Simulation summary

compound & symmetry & case & functional & remark & E$_{surf}$ [J m⁻²] \\
\hline
Ni$_{8}$Al$_{2}$P (nickel aluminum phosphide) & I4/mmm & (0 0 1) face, non-spin-polarized & r2SCAN meta-GGA & - & 2.15 \\
AlBeZnPN$_{4}$ & Pc & (2 3 0) face & r2SCAN meta-GGA & may be polar & 1.93 \\
intermetallic NiPbBi$_{2}$ & Pnma & (1 0 1) face, non-spin-polarized & GGA-PBEsol & - & 0.27 \\
Zr$_{3}$Pt$_{2}$N$_{2}$ (zirconium platinum nitride) & R$\bar{3}$m & (10$\bar{1}$7) face & r2SCAN meta-GGA & - & 1.28 \\
CoPtP (cobalt platinum phosphide) & Pnma & (2 1 0) face, non-spin-polarized & r2SCAN meta-GGA & - & 1.55 \\
MoCu$_{3}$AsSe$_{3}$ & Pma2 & (0 1 1) face & r2SCAN meta-GGA & may be polar & 0.64 \\
Cu$_{2}$VO$_{4}$ (copper vanadium oxide) & I4$_{1}$/amd & (1 0 3) face & r2SCAN meta-GGA & - & 0.58 \\
ZrGaAlGe & I-4m2 & (111) surface & r2SCAN meta-GGA & perhaps lowered by a distortion & 1.15 \\
MnTaN$_{2}$ (manganese tantalum nitride) & Cmcm & (0 2 1) face & r²SCAN+rVV10 & - & 2.12 \\
LiMg3Pd8Sn4 & Pm-3m & (321) surface & r2SCAN meta-GGA & - & 1.12 \\
MgZrRh2 & Fm-3m & (110) surface & GGA-PBEsol & - & 1.92 \\
Sc2Ge2O7 & Fd-3m & (111) surface & r2SCAN meta-GGA & may be polar & 1.71 \\
Ba7Bi2Te4 & P1 & (011) surface & r²SCAN+rVV10 & perhaps lowered by a distortion & 0.56 \\
TlBi15O8F32 & P1 & (101) surface & r²SCAN+rVV10 & - & 0.56 \\
Zn$_{3}$Ca$_{5}$Ge$_{4}$O$_{16}$ & P$\bar{1}$ & (1 1 2) face & r2SCAN meta-GGA & - & 1.10 \\
Sc$_{7}$VO$_{12}$ (scandium vanadium oxide) & C2/c & (1 1 0) face & r2SCAN meta-GGA & - & 1.42 \\